alpha-Ca2P2O7: calculated and measured properties

### Formation energy
| source | value | notes |
|---|---|---|
| r2SCAN | -2.997 eV/atom | calculated |
| lab | -3336.7 kJ/mol, or -3.1439 eV/atom | formation enthalpy, α, 298 K |

### Density
| source | value | notes |
|---|---|---|
| r2SCAN | 2.95 g/cm³ | calculated |
| lab | 2.947 g/cm³ | α, 295.65 K |

### Static dielectric constant
| source | value | notes |
|---|---|---|
| r2SCAN | 8.32 | calculated |
| lab | 7.8 | α, ceramic, microwave frequency |